Calculated properties

## monolayer of MoS2, with one top S in 16 missing, recoil ejection of Mo from the surface, outward normal impulse on the molybdenum atom, bound to the surface via 6 sulfur neighbors and recessed 1.55 Å from the highest atom, 1.40 nm² simulation cell at 0 K
r2SCAN molecular dynamics results
remark: not checked against measurements; it probably has to squeeze past another atom; from the kinematics of one elastic head-on hit from behind, so not a sputtering threshold
kinematic minimum of the He ion energy for producing the threshold recoil: 145 eV
kinematic minimum of the Ne ion energy for producing the threshold recoil: 38.9 eV
kinematic minimum of the Ar ion energy for producing the threshold recoil: 26.9 eV
kinematic minimum of the Kr ion energy for producing the threshold recoil: 22.4 eV
kinematic minimum of the Xe ion energy for producing the threshold recoil: 22.9 eV
electron energy Ee required to produce the threshold recoil in a head-on elastic collision: 611 keV

## rearranged form of bare β-Si3N4(0001), recoil ejection of Si from the surface, kick 50° from the outward normal at a random open azimuth to the Si atom, which has 3 Si-N bonds to the surface and lies 0.66 Å below the highest atom, 1.50 nm² cell at 0 K
r2SCAN molecular dynamics results
remark: not checked against measurements; it probably has to squeeze past another atom; a weaker kick sends it skimming sideways, and might free it in the end; from the kinematics of one elastic head-on hit from behind, so not a sputtering threshold
kinematic minimum of the He ion energy for producing the threshold recoil: 50.4 eV
kinematic minimum of the Ne ion energy for producing the threshold recoil: 22.6 eV
kinematic minimum of the Ar ion energy for producing the threshold recoil: 22.7 eV
kinematic minimum of the Kr ion energy for producing the threshold recoil: 29.3 eV
kinematic minimum of the Xe ion energy for producing the threshold recoil: 37.9 eV
electron energy Ee required to produce the threshold recoil in a head-on elastic collision: 230 keV

## initially bare cubic TaN(100), then modified (added Cl: 10.4 per nm²), recoil ejection of Cl from the surface, outermost Cl coordinated to 1 Ta of the surface, kicked straight out along the normal, lateral cell area 0.77 nm², 0 K
r2SCAN molecular dynamics results
remark: not checked against measurements; may be off, as the trajectory didn't conserve energy well; the fragment may still share charge with the slab where its flight was stopped; r2SCAN probably overstates the slab's magnetism; from the kinematics of one elastic head-on hit from behind, so not a sputtering threshold
kinematic minimum of the He ion energy for producing the threshold recoil: 14.0 eV
kinematic minimum of the Ne ion energy for producing the threshold recoil: 5.52 eV
kinematic minimum of the Ar ion energy for producing the threshold recoil: 5.13 eV
kinematic minimum of the Kr ion energy for producing the threshold recoil: 6.11 eV
kinematic minimum of the Xe ion energy for producing the threshold recoil: 7.63 eV
electron energy Ee required to produce the threshold recoil in a head-on elastic collision: 76.8 keV

## O-modified Ru(101̄0) (2.2 O nm⁻² added to the bare surface), recoil ejection of O from the surface, momentum imparted along the outward normal to the topmost atom, O, held to the surface by 3 O-Ru bonds, 0.92 nm² surface cell at 0 K
r2SCAN molecular dynamics results
remark: this method missed its lab check on differences between elements' cohesive energies; from the kinematics of one elastic head-on hit from behind, so not a sputtering threshold
kinematic minimum of the He ion energy for producing the threshold recoil: 9.61 eV
kinematic minimum of the Ne ion energy for producing the threshold recoil: 6.23 eV
kinematic minimum of the Ar ion energy for producing the threshold recoil: 7.53 eV
kinematic minimum of the Kr ion energy for producing the threshold recoil: 11.4 eV
kinematic minimum of the Xe ion energy for producing the threshold recoil: 15.9 eV
electron energy Ee required to produce the threshold recoil in a head-on elastic collision: 43.0 keV

## HF-treated Si(111) (starting termination of one H per top Si, uptake of 5.2 HF per nm²), recoil ejection of F from the surface, outermost F coordinated to 1 Si of the surface, kicked straight out along the normal, lateral cell area 1.15 nm², 0 K
r2SCAN molecular dynamics results
remark: this method missed its lab check on differences between elements' cohesive energies; from the kinematics of one elastic head-on hit from behind, so not a sputtering threshold
kinematic minimum of the He ion energy for producing the threshold recoil: 14.8 eV
kinematic minimum of the Ne ion energy for producing the threshold recoil: 8.52 eV
kinematic minimum of the Ar ion energy for producing the threshold recoil: 9.74 eV
kinematic minimum of the Kr ion energy for producing the threshold recoil: 14.1 eV
kinematic minimum of the Xe ion energy for producing the threshold recoil: 19.3 eV
electron energy Ee required to produce the threshold recoil in a head-on elastic collision: 69.0 keV

## Cl-modified Mo(100) (20.2 Cl nm⁻² added to the bare surface), recoil ejection of Cl from the surface, primary knock-on atom Cl, 2.27 Å deeper than the outermost atom, 1 Cl–Mo bond to the slab, directed along the normal toward vacuum, 0.79 nm² cell, 0 K
r2SCAN molecular dynamics results
remark: this method missed its lab check on differences between elements' cohesive energies; it probably has to squeeze past another atom; from the kinematics of one elastic head-on hit from behind, so not a sputtering threshold
kinematic minimum of the He ion energy for producing the threshold recoil: 14.5 eV
kinematic minimum of the Ne ion energy for producing the threshold recoil: 5.73 eV
kinematic minimum of the Ar ion energy for producing the threshold recoil: 5.31 eV
kinematic minimum of the Kr ion energy for producing the threshold recoil: 6.34 eV
kinematic minimum of the Xe ion energy for producing the threshold recoil: 7.91 eV
electron energy Ee required to produce the threshold recoil in a head-on elastic collision: 79.4 keV

## initially bare TiN(100), then modified (N replaced by 2 O: 8.4 per nm²), recoil ejection of O from the surface, kick along the outward normal to the O atom, which has 3 O-Ti bonds to the surface and lies 0.21 Å below the highest atom, 0.71 nm² cell at 0 K
r2SCAN molecular dynamics results
remark: not checked against measurements; from the kinematics of one elastic head-on hit from behind, so not a sputtering threshold
kinematic minimum of the He ion energy for producing the threshold recoil: 17.4 eV
kinematic minimum of the Ne ion energy for producing the threshold recoil: 11.3 eV
kinematic minimum of the Ar ion energy for producing the threshold recoil: 13.6 eV
kinematic minimum of the Kr ion energy for producing the threshold recoil: 20.7 eV
kinematic minimum of the Xe ion energy for producing the threshold recoil: 28.8 eV
electron energy Ee required to produce the threshold recoil in a head-on elastic collision: 75.6 keV